- N₂O on the Ti-ended clean TiN(111) slab, molecularly adsorbed at 1.08 per nm²: vdW-DF2 (remark: the program warned about an electronic state; may include a change of the slab's magnetic state; at best metastable, as a reacted form is lower in r2SCAN+rVV10) shortest N-Ti bond length between adsorbate and surface 2.07 Å